Calculated properties

Q: What does PBEsol give for the hcp-Ru Σ7 (0001) twist GB with Co at the boundary (solute concentration per unit boundary area: 0.75 nm⁻²) (remark: the same calculation in r2SCAN missed its lab check)?
A: The minimum segregation energy over all sites, relative to the most stable bulk Ru site (negative if bound) is -0.19 eV.